Simulation summary

DFT-r2SCAN predicts that triclinic MgZnSeS (P1) ((001) plane strained biaxially by +2.4%) has a strain energy per atom of 7.632 meV/atom and a mean in-plane stress σ∥ (positive = tensile) of 2.280 GPa.